Computed values

| Formula | Symmetry | Theory | Remark | Result |
|---|---|---|---|---|
| AcHgO6I | P312 | r²SCAN+D3(BJ) | - | directionally averaged hole effective mass (harmonic mean) 4.477 m₀ |
| Sr3VPO8 | R3m | r2SCAN meta-GGA | - | directionally averaged hole effective mass (harmonic mean) 2.500 m₀ |
| Sc3GaAl2N6 | P3m1 | DFT (PBEsol) | doubtful | directionally averaged hole effective mass (harmonic mean) 0.887 m₀ |
| Rb2Ra2SO2 | C2/m | DFT (PBEsol) | doubtful | directionally averaged hole effective mass (harmonic mean) 1.142 m₀ |
| Ga2Te2Se | I4_1md | WC | - | directionally averaged hole effective mass (harmonic mean) 0.267 m₀ |
| Sc2S2BrI | Pmm2 | r²SCAN+rVV10 | - | directionally averaged hole effective mass (harmonic mean) 0.476 m₀ |
| ordered Ba0.25Ca0.75Te | Cmmm | r2SCAN meta-GGA | - | directionally averaged hole effective mass (harmonic mean) 0.370 m₀ |
| BeZnSnSiAs4 | I-4 | r²SCAN-L | - | directionally averaged hole effective mass (harmonic mean) 0.170 m₀; mixing energy relative to Be2SnSiAs4 and Zn2SnSiAs4 in the I-4 structure 19.34 meV per atom |
| LiRhSe2 | P-3m1 | EV93 | - | directionally averaged hole effective mass (harmonic mean) 0.940 m₀ |
| Ca3AsFBr2 | P4/mmm | r2SCAN meta-GGA | - | directionally averaged hole effective mass (harmonic mean) 0.389 m₀ |
| CsAlC2S3O3 | P1 | r2SCAN meta-GGA | doubtful | directionally averaged hole effective mass (harmonic mean) 1.232 m₀ |
| Li2MgTiSe4 | I-4 | HLE17 | doubtful | directionally averaged hole effective mass (harmonic mean) 1.673 m₀ |